At the r2SCAN meta-GGA level, GeSiO4 in C2221 shows a unit-cell edge length a of 7.034 Å, a b-axis lattice constant of 7.047 Å, a cell parameter along the c axis of 6.940 Å, a density of 3.180 g/cc, a mean nearest-neighbour distance of 1.641 Å and an average bond length from Ge to its 4 closest atoms of 1.738 Å.

At the DFT (PBE) level, Si_P (site 2 of 3) in Ga2In3P3As2 in R3m (11.1% Si doping) shows a unit-cell edge length a of 4.163 Å, a cell parameter along the c axis of 50.88 Å, a ⟨dNN⟩ (dopant site, 4-fold coordination) of 2.562 Å and a relative change in volume per atom of 0.322 %.

According to r²SCAN+D3(BJ), Zr_Sn in Sn2TiS6 in P-3m1 (1/8 substitution) has a unit-cell edge length a of 3.586 Å, a cell parameter along the c axis of 17.60 Å, a ⟨dNN⟩ (dopant site, 6-fold coordination) of 2.564 Å and a relative change in volume per atom of 0.070 %.

At the DFT (PBEsol) level, AlFeLa2O6 in R-3 shows a unit-cell edge length a of 5.472 Å and a cell parameter along the c axis of 13.19 Å.

According to DFT (PBEsol), Pb6SeTe5 in P2/m has a unit-cell edge length a of 7.811 Å, a b-axis lattice constant of 4.510 Å and a cell parameter along the c axis of 11.05 Å.

According to r2SCAN meta-GGA, Pt2Ir2GeSi3 in Pm has a unit-cell edge length a of 5.481 Å, a b-axis lattice constant of 3.583 Å, a cell parameter along the c axis of 6.110 Å and an angle between the a and c axes of the conventional cell of 90.64 deg.

At the PBE+D3(BJ) level, In2SeS in P3m1 shows a unit-cell edge length a of 3.956 Å and a cell parameter along the c axis of 32.95 Å.

At the DFT (PBEsol) level, Li_Mg in ScMgB4 in Pmmm (1/4 substitution) shows a unit-cell edge length a of 3.096 Å, a b-axis lattice constant of 3.503 Å, a cell parameter along the c axis of 5.291 Å, a ⟨dNN⟩ (dopant site, 12-fold coordination) of 2.486 Å and a relative change in volume per atom of -0.784 %.

At the PBE+D3(BJ) level, TiHf2S6 in P-1 shows a unit-cell edge length a of 3.531 Å, a b-axis lattice constant of 5.682 Å and a cell parameter along the c axis of 9.319 Å.

According to PBE+D3(BJ), AsPS3 in P21/c has a unit-cell edge length a of 4.140 Å, a b-axis lattice constant of 9.397 Å, a cell parameter along the c axis of 11.80 Å, a density of 3.094 g/cc, a mean nearest-neighbour distance of 2.169 Å and an angle between the a and c axes of the conventional cell of 109.1 deg.

At the DFT (PBEsol) level, Ga2Al4PAs5 in P3m1 shows a unit-cell edge length a of 3.988 Å and a cell parameter along the c axis of 19.52 Å.

At the DFT (PBE) level, SnLiSc in F-43m shows a unit-cell edge length a of 6.322 Å.

According to DFT (PBE), AlIn3As4 in Pmm2 has a unit-cell edge length a of 4.286 Å, a b-axis lattice constant of 8.595 Å, a cell parameter along the c axis of 6.071 Å, a density of 4.983 g/cc, a mean nearest-neighbour distance of 2.581 Å and an average bond length from As to its 4 closest atoms of 2.630 Å.

According to r2SCAN meta-GGA, Ga substituting for Cd in wurtzite CdS in P63mc (1 in 18) has a unit-cell edge length a of 4.157 Å, a cell parameter along the c axis of 6.784 Å, a ⟨dNN⟩ (dopant site, 4-fold coordination) of 2.358 Å and a relative change in volume per atom of -0.351 %.

According to PBE+D3(BJ), As substituting for Se (site 3 of 4) in Hf3TiSe8 in P2/m (1 in 16) has a unit-cell edge length a of 6.340 Å, a b-axis lattice constant of 3.668 Å, a cell parameter along the c axis of 11.91 Å, a ⟨dNN⟩ (dopant site, 3-fold coordination) of 2.651 Å and a relative change in volume per atom of -1.132 %.

According to DFT (PBE), In3Sb2As in P3m1 has a unit-cell edge length a of 4.591 Å, a cell parameter along the c axis of 11.24 Å, a density of 5.365 g/cc, a mean nearest-neighbour distance of 2.774 Å and an average bond length from Sb to its 4 closest atoms of 2.847 Å.